Calculated properties

PBEsol run on PbFe2HfO6 in #146 (remark: doubtful) finished: avg. NN distance at the Hf site (6 neighbors) = 2.093 Å
LDA run on Ba4HfSnO8 in C2/m finished: avg. NN distance at the Hf site (6 neighbors) = 2.060 Å
PBEsol run on Sr2HfSnO6 in #87 (remark: doubtful) finished: avg. NN distance at the Hf site (6 neighbors) = 2.067 Å
r2SCAN run on Zn2HfSiO6 in #14 finished: avg. NN distance at the Hf site (6 neighbors) = 2.068 Å
PBE run on hafnium orthosilicate in #14 finished: avg. NN distance at the Hf site (6 neighbors) = 2.085 Å
PBEsol run on Hf3SiO8 in #12 finished: avg. NN distance at the Hf site (6 neighbors) = 2.070 Å
rev-vdW-DF2 run on HfPtTe4 in #10 finished: avg. NN distance at the Hf site (6 neighbors) = 2.879 Å
PBEsol run on HfNb7N8 in #10 finished: avg. NN distance at the Hf site (6 neighbors) = 2.195 Å
PBE+D3(BJ) run on ordered HfS1.75Se0.25 in #6 finished: avg. NN distance at the Hf site (6 neighbors) = 2.553 Å
r2SCAN run on Ta4WHf2C7 in #8 finished: avg. NN distance at the Hf site (6 neighbors) = 2.278 Å
PBE run on Ta3Hf2C5 in #12 finished: avg. NN distance at the Hf site (6 neighbors) = 2.281 Å
rev-vdW-DF2 run on NbHfSe2Te2 in #10 finished: avg. NN distance at the Hf site (6 neighbors) = 2.793 Å
r2SCAN run on Zr2HfGeO8 in #8 finished: avg. NN distance at the Hf site (6 neighbors) = 2.080 Å
PBE+D3(BJ) run on HfSnS4 in #12 finished: avg. NN distance at the Hf site (6 neighbors) = 2.553 Å
PBE run on HfSi2O6 in #15 finished: avg. NN distance at the Hf site (6 neighbors) = 2.103 Å
PBE run on Hf2TiN3 in #10 finished: avg. NN distance at the Hf site (6 neighbors) = 2.234 Å
PBE+D3(BJ) run on VHf2S2Se4 in C2/m (remark: doubtful) finished: avg. NN distance at the Hf site (6 neighbors) = 2.621 Å
PBEsol run on ZrHf3O8 in P2/m finished: avg. NN distance at the Hf site (6 neighbors) = 2.078 Å
PBEsol run on ordered Zr0.5Hf0.5O2 in #14 finished: avg. NN distance at the Hf site (6 neighbors) = 2.085 Å
PBE run on Ca2HfTeO6 in #12 finished: avg. NN distance at the Hf site (6 neighbors) = 2.090 Å
r²SCAN+D3(BJ) run on ordered WHfS3.5Se0.5 in #6 finished: avg. NN distance at the Hf site (6 neighbors) = 2.543 Å
PBE run on ordered Ti0.25Hf0.75O2 in #12 finished: avg. NN distance at the Hf site (6 neighbors) = 2.089 Å
PBEsol run on HfPtS2Te2 in #8 finished: avg. NN distance at the Hf site (6 neighbors) = 2.700 Å